Calculated properties

Ca-doped, O-deficient tetragonal ZrO2 (P42/nmc) with Ca on 3.12% of cation sites and compensating vacancies on 1.56% of O sites (epitaxially strained to the (111) plane of the polar phase at -2% biaxial strain, in its own lowest-energy orientation, single Zr31CaO63 SQS) was studied in r2SCAN+rVV10, where its effective CN of Ca equals 6.8, its d_mean(Ca), bond length equals 2.315 Å, its effective CN of Zr equals 6.7, its d_mean(Zr), bond length equals 2.149 Å, its effective CN of O equals 3.4 and its d_mean(O), bond length equals 2.152 Å. Within r2SCAN+rVV10, ZrO2:Ca (6.25 cat%) in the monoclinic P21/c phase with compensating V_O on 3.12% of sites (0 GPa, Zr30Ca2O62 quasirandom supercell, single configuration) is found to have an effective CN of Ca of 5.9, a d_mean(Ca), bond length of 2.265 Å, an effective CN of Zr of 6.5, a d_mean(Zr), bond length of 2.136 Å, an effective CN of O of 3.4 and a d_mean(O), bond length of 2.142 Å.